DFT results

cubic BaSr3Ag4 (space group #229)
functional: r2SCAN
Ba 5d projected DOS at the Fermi level (states/eV per Ba atom): 1.15
Sr 4d projected DOS at the Fermi level (states/eV per Sr atom): 1.00
Ag 4d projected DOS at the Fermi level (states/eV per Ag atom): 0.033

rhombohedral Li4Y3NpTe8 (space group #166)
functional: r²SCAN+rVV10
Np spin moment magnitude (with SOC): 3.64 μ_B
total m_s (with SOC): 3.88 μB per formula unit

ScRhSi2 (space group Pnma)
functional: r2SCAN
second-order elastic constant C44: 98.6 GPa
second-order elastic constant C55: 88.8 GPa
second-order elastic constant C66: 73.7 GPa

rhombohedral CoGeO3 (space group #148)
functional: r²SCAN+U
net magnetization: 0.00 Bohr magnetons per atom

triclinic C6H6BBrO2 (space group #2)
functional: r²SCAN+rVV10
average net Bader charge per C atom: -0.14 e
average net Bader charge per H atom: 0.26 e
average net Bader charge per B atom: 2.31 e
average net Bader charge per O atom: -1.45 e
average net Bader charge per Br atom: -0.12 e

orthorhombic MgThSe3 (space group #63)
functional: r2SCAN
principal EFG component V_zz at the Mg site: -1.66 ×10²¹ V/m²
EFG asymmetry parameter η at the Mg site: 0.04
magnitude of e²qQ/h at the Mg site: 7.99 MHz
highest-frequency Mg NQR line: 2.40 MHz
principal EFG component V_zz at the Th site: -17.6 ×10²¹ V/m²
EFG asymmetry parameter η at the Th site: 0.38

monoclinic Bi2FePdO6 (space group #14)
functional: r²SCAN+U
Fe spin moment magnitude (with SOC): 3.86 μ_B
Pd spin moment magnitude (with SOC): 0.51 μ_B

CaCo2Ga2B (space group P4/mmm)
functional: r2SCAN
free-carrier plasma frequency: 3.17 eV
rms Fermi velocity ⟨v_F²⟩^(1/2): 4.31 ×10⁵ m/s
ρλ: 21.7 ×10⁻¹⁶ Ω m²
lowest Drude plasma frequency: 1.49 eV
ω_p,max: 3.73 eV
resistivity × MFP along the best axis: 15.8 ×10⁻¹⁶ Ω m²

Mg2CrWO6 (space group P1)
functional: r²SCAN+U
principal EFG component V_zz at the Cr site: 2.17 ×10²¹ V/m²
EFG asymmetry parameter η at the Cr site: 0.26
magnitude of e²qQ/h at the Cr site: 7.86 MHz
highest-frequency Cr NQR line: 3.97 MHz
principal EFG component V_zz at the W site: 18.3 ×10²¹ V/m²
EFG asymmetry parameter η at the W site: 0.42

orthorhombic Sr3CrN4 (space group #62)
functional: r2SCAN
number of electrons in occupied 3d states per Cr atom: 4.2
mean energy of the filled chromium 3d states measured from the valence band edge: -3.18 eV
number of electrons in occupied 2p states per N atom: 4.4
mean energy of the filled nitrogen 2p states measured from the valence band edge: -1.90 eV

trigonal PbZrV2O8 (space group #164)
functional: r2SCAN
average volume per atom: 15.8 A^3/atom

tetragonal Pt2MnIn (space group #139)
functional: r2SCAN
on-site magnetic moment m_Pt: 0.17 μ_B
on-site magnetic moment m_Mn: 4.12 μ_B